DFT results

Within optB88-vdW//r2SCAN+rVV10, the reaction MoO2Cl2 → MoO2Cl* + Cl* at a full inhibitor layer of phenol (bound by phenol → C6H5O* + ½ H2; 2.6 per nm²) on bare Mo(110) slab (supercell area of 1.54 nm²) (remark: not checked against measurements) is found to have a reaction energy from the separated reactants to the adsorbed products of -0.19 eV.
An O atom (bonded to 3 Ga; 2.65 Å from the defect) at an O vacancy (charge +2; the missing O was bonded to 2 Ga and 2 Zn; nearest metals Ga at 1.8 Å, Zn at 2.3 Å, Zn at 2.6 Å, Ga at 2.6 Å and Zn at 3.0 Å) in amorphous gallium zinc oxide with an atomic Ga:Zn ratio of 2:1 was studied in r2SCAN meta-GGA (remark: such values missed their lab check; a learned potential made the glass; includes a lasting rearrangement of the glass), where its ¹⁷O NMR quadrupolar coupling parameter C_Q equals 6.57 MHz and its EFG tensor asymmetry equals 0.22.
hydrogen interstitial defect in amorphous In-Ga-Zn oxide of metal composition In:Ga:Zn = 3:1:1 (168-atom cell, configuration 2) was studied in DD-PBE0 (remark: a learned potential made the glass; not checked against measurements), where its position of the (+1/-1) defect level below the bottom of the conduction band (energetically most favourable site for each charge, hydride centres only at -1) equals -0.75 eV and its CTL (+1/-1) depth from the CBM, most stable site at each charge equals -0.60 eV.
Intact adsorbed SiH3(NMe2) on amorphous InGaZnO₄ surface with OH at an areal density of 6.9 nm⁻² (adsorbed at a surface density of 0.86 × 10¹⁴ per cm²) was studied in r2SCAN on r2SCAN+rVV10 geometries (remark: one small patch, and a learned potential made the glass; the surface is metastable, as it has a lower form; partly dissociated, with a bond stretched by over 18%), where its vacuum-level shift upon adsorption (vs. the adsorbate-free surface) equals -0.17 eV.
Within ωB97M-V//ωB97X-D3(BJ), the gas-phase dissociative ionization e⁻ + HfBr(NMe2)3 → HfBr(NMe2)2 + NMe2⁺ + 2 e⁻ (remark: not checked against measurements; a ground state's spin is unsure; the ion is taken intact, though it has a lower isomer) is found to have a thermochemical reaction threshold ΔE(0 K) of 13.07 eV.
Within r2SCAN meta-GGA, Si on Hf's site in monoclinic HfO2 in P21/c is found to have a Bader charge on Si for defect charge state q = +4 of 3.31 e, a Bader charge on Si for defect charge state q = +3 of 3.32 e, a Bader charge on Si for defect charge state q = +2 of 3.31 e, a Bader charge on Si for defect charge state q = 0 of 3.28 e, a Bader charge on Si for defect charge state q = -1 of 2.51 e and a Bader charge on Si for defect charge state q = -2 of 1.83 e.
Within PBEsol (partly with r2SCAN force constants) + T-matrix and Boltzmann transport, a S atom occupying a P lattice site (S_{P}) in ZB indium(III) phosphide (net charge +1 per defect, number density 1 x 10^20/cm^3, scattering by free charge carriers excluded) (remark: the same calculation in r2SCAN missed its lab check on dopants that give free carriers; the defect's scattering is probably a little low) is found to have a mean phonon relaxation rate due to defect scattering at 0.5 THz of 0.0036 ns⁻¹, a mean phonon relaxation rate due to defect scattering at 1 THz of 0.15 ns⁻¹, a mean phonon relaxation rate due to defect scattering at 1.5 THz of 3.4 ns⁻¹, a mean phonon relaxation rate due to defect scattering at 2 THz of 13 ns⁻¹ and a mean phonon relaxation rate due to defect scattering at 3 THz of 2.6 ns⁻¹.
Within ωB97M-V/C-PCM//B3LYP-D4, the reaction of HBr with Hf(OH)₃–OHf(OH)₃ (model compound for HfO₂) that cleaves the Hf–O linkage in aqueous solution (3 extra explicit H2O, [preassociated etchant] = 1 M, via initial coordination of the entering group to the metal) (remark: this method missed its lab check; includes the metal's uptake of water; the metal may hold too few waters; forms with a further bridge, which can be much lower, were left out) is found to have a Gibbs free energy of the reactant complex relative to the separated reactants at 25 °C of -149.6 kJ mol⁻¹, a Gibbs free energy of the first transition state (Hf-Br bond formation) relative to the separated reactants at 25 °C of -133.6 kJ mol⁻¹, a relative free energy of the pre-cleavage intermediate carrying a new non-aqua ligand on the metal (25 °C, sum of isolated reactants set to zero) of -184.1 kJ mol⁻¹, a Gibbs free energy of TS2 (Hf–O bond cleavage) relative to the separated reactants at 25 °C of -122.0 kJ mol⁻¹ and a relative free energy of the product complex (PC) at 25 °C, with the sum of the isolated reactants set to zero of -134.9 kJ mol⁻¹.
[In(C₄H₄O₅)(H₂O)₃]+ in aqueous media (octahedral, singlet, ligand bound by 1 alcohol OH and 2 carboxyl O, protonated at coordinated alcohol O; ligand, in any protonation state: L-malate) was studied in ωB97M-V/SMD//B3LYP-D4 with no outer waters, where its smallest Wiberg index between indium and a coordinated carboxyl oxygen equals 0.39, its In–O(ligand carboxyl) Wiberg bond order (max.) equals 0.41, its Wiberg bond order from In to the ligand's alcohol OH equals 0.26, its min. In–O(aqua) Wiberg bond order (WBO) equals 0.31 and its In–H₂O Wiberg bond order (highest value) equals 0.32.
O-deficient, N-doped tetragonal ZrO₂ (P42/nmc) with 3.12% N on anion sites and 1.56% compensating vacancies on O sites (in its most stable orientation for a coherent match to the (001) plane of the polar polymorph under 0% biaxial strain, Zr₃₂O₆₁N₂ supercell) was studied in r2SCAN+rVV10, where its average Born effective charge of Zr equals 5.40 e, its average Born effective charge of O equals -2.72 e and its average Born effective charge of N equals -3.35 e.
Within DFT (PBEsol), wurtzite AlN with Mg on 8.33% of the cation sites and Zr on 8.33% of the cation sites ((0001) film at +3% biaxial strain, one quasi-random Al40Mg4Zr4N48 cell) (remark: not checked against measurements) is found to have a static dielectric constant perpendicular to c at fixed strain of 9.68 and an ε_zz (static, z ∥ c) at constant strain of 13.60.
an isolated slab with 6 metal-atom layers built from bulk P21/c Hf₀.₅Zr₀.₅O₂ in the (100) orientation (hafnium and zirconium occupying alternate planes, 1 NH₃ added to each face of the 27 Å² cell) was studied in one-shot HSE06 on r2SCAN+rVV10 orbitals and geometries (remark: not checked against measurements; sensitive to the arrangement of H; the k-mesh can miss a band edge), where its electron affinity from the bulk CBM, averaged over both surfaces equals 1.11 eV.
a near-interface N dangling bond with two Si back bonds for Si₃N₄ on polar-oriented GaN (4.8 Å into the amorphous Si3N4 from interface 2, the N face, (000-1), of GaN against Si3N4, total charge 0, reaction: N• + H2 → N-H + H) was studied in LC-ωPBE (remark: one path at one site in one model; not checked against measurements), where its E_a (forward) equals 0.17 eV, its reverse energy barrier equals 0.77 eV and its energy difference between final and initial states, E_f − E_i equals -0.59 eV.
Within LC-ωPBE-D3(BJ)/SMD//B3LYP-D4, the breaking of the Si-N bond in a cluster model of SiBN, Si(OH)₃-NHBH₂, on reaction with OH⁻ in the aqueous phase (microsolvated by 3 extra waters, 1 mol/L etchant, associative route) (remark: this method missed its lab check; the change with temperature is unreliable; ωB97M-V's Si-N barriers are far below those from measured etch rates) is found to have a log10 of the pseudo-first-order Eyring rate constant per bond in s⁻¹ at 80 °C and 1 mol/L etchant of 0.6.
Within LAK on r2SCAN geometries, an In atom (bonded to 5 O; 3.51 Å from the defect) at an O vacancy holding one H (charge +1; as H on metal; the missing O was bonded to 1 In, 1 Ga and 1 Zn; nearest metals Ga at 1.8 Å, In at 2.1 Å, Zn at 2.4 Å, In at 3.2 Å and Zn at 3.3 Å) in amorphous phase of In-Ga-Zn-O with 4:2:3 cation stoichiometry (remark: such values missed their lab check, which had only other elements; a learned potential made the glass; the sign means little, as η is near 1) is found to have a C_Q(¹¹⁵In) of 156 MHz.
Within r2SCAN+rVV10, the reaction SiF4(g) → SiF3* + F* (dissociative adsorption; SiF3 goes to the C atom and F to the Si atom) at an atom of a step's edge and a top atom bonded to it (bare C and bare Si) on otherwise H-covered 4H-SiC(0001) with bilayer steps (2.62 nm² cell) (remark: this method missed its lab check on barriers) is found to have a forward reaction barrier from the adsorbed state of 0.08 eV, an apparent activation energy (TS relative to the separated reactants) of -0.28 eV, a barrier for the reverse reaction of 2.37 eV and an overall barrier height, largest energy difference between any state and a later, higher one of 0.08 eV.
Within harmonic transition-state theory on RPBE//rev-vdW-DF2, the decomposition of adsorbed SiIN(C(CH₃)(NCH(CH₃)₂))(CH(CH₃)₂) to adsorbed SiN(C(CH₃)(NCH(CH₃)₂))(CH(CH₃)₂) and an adsorbed iodine atom on the silicon-terminated (111) surface of NiSi₂ is found to have a decadic logarithm of the forward rate coefficient in s⁻¹ at 200 °C of 9.9, a decadic logarithm of the forward rate coefficient in s⁻¹ at 300 °C of 10.4, a decadic logarithm of the forward rate coefficient in s⁻¹ at 400 °C of 10.8 and a log10 of the backward rate constant in site⁻¹ s⁻¹ at 300 °C and unit coverages of 6.3.
substitutional W on the Ni site 0.7 Å below the Ni-terminated δ-Ni₂Si(100) surface (cell edges b₀ < a₀ < c₀) was studied in RPBE on rescaled rev-vdW-DF2 geometries (remark: the same calculation in rev-vdW-DF2 missed its lab check on pure metals; the clean slab may be magnetic), where its W_Ni defect formation energy (μ_W from solid W, μ_Ni from ferromagnetic bulk Ni) equals 2.24 eV.
Within DFT (PBEsol), the band of the Si-H stretch of SiH bonded to Ge and two Si (one mode per cell) at the reacting site after the step SiH4(g) → SiH3* + H* (at two bonded surface atoms (bare Ge and bare Ge)) on Si(110) covered with hydrogen except at the reacting site (simulation cell of 1.3 nm²) (remark: not checked against measurements; the product may have lower forms; rough, from few k-points) is found to have an IR intensity per cell summed over both in-plane directions of 62 km/mol.
La in place of Ba at the 180° domain wall on (100) in tetragonal BaTiO3 (with a and b clamped to SrTiO3, charge +1, defect at (0, 0, 0) of the non-polar parent's cell, one defect per 65 Å² of wall) was studied in r2SCAN on r2SCAN+rVV10 geometries (remark: not checked against measurements; the defect partly reverses its neighbours; uncorrected for its images' field, which can attract the wall), where its E_bind (defect–wall, positive when attractive) equals 0.001 eV and its absolute energy difference between the two domains equals 0.000 eV.
Within ωB97M-V//PBE0-D3(BJ), the gas-phase reaction ZnHPh → Zn + C6H6 (remark: not checked against measurements) is found to have a reaction enthalpy at 298 K of -35.1 kJ mol⁻¹, a G(products) − G(reactants) at 298 K and 1 bar of -63 kJ mol⁻¹, a G(products) − G(reactants) at 500 K and 1 bar of -81 kJ mol⁻¹ and a G(products) − G(reactants) at 700 K and 1 bar of -99 kJ mol⁻¹.
a freestanding WS₂ monolayer with adsorbed HF (0.72 intact molecules per nm²) was studied in r2SCAN+rVV10, where its Bader charge on the adsorbate (net, positive for electron loss) equals -0.03 e and its adsorption-induced change in vacuum level, ΔE_vac equals 0.39 eV.
the hcp Ru(0001) / about 20 Å of melt-quenched TaN / hcp Ru(0001) junction (mean of 3 small samples, listed from the bottom up, close-packed rows parallel) was studied in r2SCAN meta-GGA (remark: this method missed its lab check; a learned potential made the glass; it has moments that may be an artifact), where its lowest unrelaxed work of separation among the cuts equals 4.14 J m⁻² and its relaxed work of separation at the weakest rigid cut equals 2.34 J m⁻².
Within BEEF-vdW on rev-vdW-DF2 geometries, an ordered monolayer of the phosphonic acid C18H39O3P (R-PO(OH)2 → RPO3H* + ½ H2, R = octadecyl) on unmodified tantalum (110) (remark: this kind of calculation missed its lab check) is found to have an energetically most favorable coverage on a per-molecule basis (out of 3.72, 4.35 and 5.21) of 4.35 molecules/nm².